Calculated properties

compound  symmetry  method  result
Mg$_{2}$HfAl$_{5}$  I4/mmm  r²SCAN  formation energy per atom -0.18 eV atom⁻¹
CeTl4Se4  C2/m  r2SCAN+rVV10  VB1–VB2 splitting 0.10 eV